{"formula": "HLa5N4", "sg": "C2/m, #12", "case": "He interstitial", "xc": "r2SCAN", "binding energy of one added He atom [eV]": -1.13, "volume that one added He atom takes up [Å³]": 6.2, "change of the cell's net moment with one He atom added [μB]": 0.00}
{"formula": "B2Ni7Sc3", "sg": "R-3m, #166", "case": "(01-18) face, no spin", "xc": "r2SCAN", "work function [eV]": 4.09}